rhombohedral TaRu [R-3m] by PW91 => DOS within ~0.2 eV of EF 1.196 states/eV per atom, average electron speed at the Fermi level 4.343 10⁵ m/s
monoclinic CrCoNi2B4 [Pm], +0.75% (001) biaxial strain by r2SCAN meta-GGA => DOS within ~0.2 eV of EF 0.447 states/eV per atom
rhombohedral AuAg2PdIn [R3m], -1.2% (0001) biaxial strain by DFT (PBEsol) => DOS within ~0.2 eV of EF 0.308 states/eV per atom, ΔE vs. the undeformed cell 2.098 meV/atom, avg. in-plane stress (+ = tension) -1.831 GPa
MoZrV2Si4 [Pmm2], on the lattice of HfZrV2Si4 by DFT (PBEsol) => DOS within ~0.2 eV of EF 0.765 states/eV per atom
orthorhombic CoFe2Ni [Pmm2] by DFT (PBE) => DOS within ~0.2 eV of EF 1.043 states/eV per atom, spin polarisation near the Fermi level -68.47 %, largest atomic spin magnetic moment 2.583 μ_B, direction-averaged ωp 5.604 eV, direction-averaged ρλ 7.881 10⁻¹⁶ Ω m²
tetragonal Ru2CoCuAl2 [P4/mmm], in the unit cell of Ru2IrCuAl2 by DFT (PBE) => DOS within ~0.2 eV of EF 1.207 states/eV per atom, direction-averaged ωp 4.480 eV, Drude plasma frequency for light polarized in the basal plane 5.064 eV, direction-averaged ρλ 8.364 10⁻¹⁶ Ω m², ab-plane ρ × λ 6.783 10⁻¹⁶ Ω m², c-axis resistivity scaling figure of merit (ρ0λ) 15.67 10⁻¹⁶ Ω m²
Nb3Mo2CN4 [Amm2], +1.5% biaxial strain in the (001) plane by DFT (PBE) => DOS within ~0.2 eV of EF 0.224 states/eV per atom, ΔE vs. the undeformed cell 10.62 meV/atom, avg. in-plane stress (+ = tension) 10.62 GPa
Ce3In [Pm-3m] by DFT (PBE) => DOS within ~0.2 eV of EF 2.952 states/eV per atom, average electron speed at the Fermi level 1.403 10⁵ m/s, spin polarisation near the Fermi level 31.74 %, largest atomic spin magnetic moment 0.563 μ_B
bcc Ta, -1% (001) biaxial strain by DFT (PBE) => DOS within ~0.2 eV of EF 1.341 states/eV per atom, average electron speed at the Fermi level 5.911 10⁵ m/s, ΔE vs. the undeformed cell 2.706 meV/atom, avg. in-plane stress (+ = tension) -2.601 GPa
monoclinic HfTaPd2Si4 [Pm], -1% (100) biaxial strain by DFT-LDA => DOS within ~0.2 eV of EF 0.334 states/eV per atom
trigonal ZrTaCN [P3m1] by DFT-LDA => DOS within ~0.2 eV of EF 0.219 states/eV per atom, average electron speed at the Fermi level 5.324 10⁵ m/s
MoPdGe [P-62m], -1.5% biaxial strain in the (10-10) plane by DFT (PBE) => DOS within ~0.2 eV of EF 0.865 states/eV per atom, ΔE vs. the undeformed cell 5.821 meV/atom, avg. in-plane stress (+ = tension) -4.078 GPa